Computed values

LDA gives triclinic HgTlAlSeTe₃ [P1] a volume per atom of 30.8 A^3/atom. LDA gives trigonal Ta₂W₂S₇Se [P3m1] (remark: doubtful: it includes the strain energy of another functional's geometry) a formation energy per atom of -1.05 eV/atom.